Simulation summary

formula  space group  theory  hyperbolic bandwidth [eV]  absorptive part ε2 of the interband dielectric function averaged from 800 to 2500 nm
Ca₄Au₅Si₂  P2/m  r2SCAN  0.21  33
YRh₃  R3̄m  r2SCAN  0.00  59
Na₈AuHg₂  C2/m  r2SCAN  0.00  22
Ti3Rh2Zn  P4/mmm  r2SCAN  0.00  38
Y₅ZrRu₆  Immm  r2SCAN  0.00  11
Pt3CuAl  Cmcm  r2SCAN  0.00  35
Ba₂Mo₃As₃  P6̄m2  r2SCAN  0.22  6.9
Ba₂Pt₃ZnGa₄  P4̄m2  r2SCAN  0.00  36
TmAl  Pbcm  r2SCAN  0.00  43
MgIn₅Sn₂  Pbam  r2SCAN  0.00  80
Mg5ZnIn4  P4/mmm  r2SCAN  0.00  27
Mg₄NiIn  Immm  r2SCAN  0.00  55
Zn₈Al  I4/mmm  r2SCAN  0.34  33
Ca₂Ga₂Al₅  P4/mmm  r2SCAN  0.00  32
Sr2Au3Al4Ge  P-4m2  r2SCAN  0.00  40
AgAu₃Zn₈  Fmmm  r2SCAN  0.00  30
Y₆Pd₂Zn  Immm  r2SCAN  0.00  39
YRh₁₂B₆  R3̄m  r2SCAN  0.00  45
Mg₃Hf₂TaN₆  C2/m  r2SCAN  0.22  1.3
Ga₃Al₈  C2/m  r2SCAN  0.00  65
BaSrCuAl  R3m  r²SCAN+rVV10  0.00  36
YIrZn₁₁  C2/m  r2SCAN  0.00  53
Nb₂PtAu  Cmmm  r2SCAN  0.00  42
Mg₄AlSn  P4/mmm  r2SCAN  0.00  7.1
TiTaNb₂  P4/mmm  r2SCAN  0.00  46
Ca₂Rh₄CuAs₃  P4̄m2  r2SCAN  0.00  32
ScZnGaSi  Pmmm  r2SCAN  0.00  23
SrMg₆Sn₆  Immm  r2SCAN  0.00  41
Ca4YSe5  I4/m  r²SCAN+rVV10  0.00  1.2
SrMgIn₆  Amm2  r2SCAN  0.00  69
SmNiGa₂  Cmmm  r2SCAN  0.00  25
Ir₂ZnIn₄  R3̄m  r2SCAN  0.00  34